formula  method  remark  substitutional carbon energy relative to the most stable carbon state there [eV]  energy of the C interstitial relative to the lowest-energy C configuration there [eV]
diffusion of carbon in bulk molybdenum  rev-vdW-DF2  the same calculation in r2SCAN missed its lab check  1.22  0.00
C diffusion along the Σ13 (320)[001] symmetric tilt grain boundary in fcc Cu  r²SCAN  this method missed its lab check  0.14  0.00